HfZr3C2S2 (P3m1) by r²SCAN -> states at the Fermi level 0.17 per eV per atom
LaHfPt2Al (I-4m2) by r²SCAN -> shear modulus 27.2 GPa, Young's modulus 76.2 GPa, Poisson ratio 0.40, density 11.5 g/cm³, hydrostatic bulk modulus 126 GPa, universal anisotropy index 0.51
Y3IrAl3Sn2 (P-62m) by r²SCAN -> resistivity times mean free path along worst axis 36.4 ×10⁻¹⁶ Ω m²
Ca2Pt4GaSn3 (P-4m2) by r²SCAN -> quadrupole coupling size (Ga) 9.93 MHz, highest NQR line (Ga) 4.96 MHz